Simulation summary

Ir2CuGa (Fm-3m)
functional: r2SCAN+D3(BJ)
N(E) within ~0.2 eV of E_F: 0.898 states/eV per atom
mean magnitude of the group velocity on the Fermi surface: 4.101 10⁵ m/s

TiSnS2Se2 (P-3m1), at 6 GPa
functional: r2SCAN+D3(BJ)+SOC
N(E) within ~0.2 eV of E_F: 0.129 states/eV per atom

LiZrHf₂N (P4/mmm, tetragonal)
functional: r2SCAN
N(E) within ~0.2 eV of E_F: 0.500 states/eV per atom
direction-averaged ω_p: 4.467 eV
free-carrier plasma energy in the ab plane: 4.426 eV
Drude plasma energy ħω_p along the c axis: 4.549 eV
direction-averaged ρλ: 13.11 10⁻¹⁶ Ω m²
ρ_0λ within the basal plane: 13.29 10⁻¹⁶ Ω m²

ZnSe (P6₃/mmc, hexagonal)
functional: rev-vdW-DF2
N(E) within ~0.2 eV of E_F: 0.182 states/eV per atom
mean magnitude of the group velocity on the Fermi surface: 3.450 10⁵ m/s
energy difference ΔE with respect to the zincblende phase: 276.4 meV per atom

AuV₄SiC₂ (P6̄m2, hexagonal)
functional: HSE06
N(E) within ~0.2 eV of E_F: 0.426 states/eV per atom

AlIn₂NSb₂ (I4̄m2, tetragonal)
functional: HISS
N(E) within ~0.2 eV of E_F: 0.057 states/eV per atom

Ge₃C (R3̄m, rhombohedral), in the Si₃C lattice
functional: LDA
N(E) within ~0.2 eV of E_F: 0.169 states/eV per atom

SnZnPtRh (Pmmm, orthorhombic)
functional: PBEsol
N(E) within ~0.2 eV of E_F: 0.286 states/eV per atom
modulus of rigidity (Hill average): 61.45 GPa
VRH Young's modulus: 166.2 GPa
direction-averaged ω_p: 6.447 eV
direction-averaged ρλ: 11.56 10⁻¹⁶ Ω m²
ν (Hill average): 0.352

PtMg (P4/mmm, tetragonal)
functional: r2SCAN-L
N(E) within ~0.2 eV of E_F: 0.221 states/eV per atom

Ru₃Nb (Pm3̄m, cubic), in the NbNi₃ lattice
functional: MS2
N(E) within ~0.2 eV of E_F: 0.839 states/eV per atom
mean magnitude of the group velocity on the Fermi surface: 6.266 10⁵ m/s

Ni₃CaB (P4mm, tetragonal), in the CaPt₃B lattice
functional: HSEsol
remark: doubtful: a control may not isolate what it is meant to, or may not be quite as described
N(E) within ~0.2 eV of E_F: 0.372 states/eV per atom

WFr₂OCl₅ (I4mm, tetragonal), P = 2 GPa
functional: r2SCAN+SOC
N(E) within ~0.2 eV of E_F: 0.462 states/eV per atom

Ga₃InAsSb₃ (Cm, monoclinic), P = 6 GPa
functional: r2SCAN
N(E) within ~0.2 eV of E_F: 0.332 states/eV per atom

AgSr₂ (I4/mmm, tetragonal), in the Ba₂Ag lattice
functional: LDA
remark: doubtful
N(E) within ~0.2 eV of E_F: 0.989 states/eV per atom

PtMn₂W (P4/mmm, tetragonal), [110] axis strained uniaxially by +1.6%
functional: PBEsol
N(E) within ~0.2 eV of E_F: 0.808 states/eV per atom
mean magnitude of the group velocity on the Fermi surface: 3.658 10⁵ m/s
spin polarisation near the Fermi level: -37.28 %
highest spin magnetic moment among all atomic sites: 1.188 μB
strain energy: 3.972 meV per atom
σ (uniaxial, tension positive): 5.976 GPa

GaPdSr (P6̄m2, hexagonal)
functional: r2SCAN
N(E) within ~0.2 eV of E_F: 0.635 states/eV per atom
direction-averaged ω_p: 5.624 eV
free-carrier plasma energy in the ab plane: 6.213 eV
Drude plasma energy ħω_p along the c axis: 4.204 eV
direction-averaged ρλ: 11.62 10⁻¹⁶ Ω m²
ρ_0λ within the basal plane: 9.989 10⁻¹⁶ Ω m²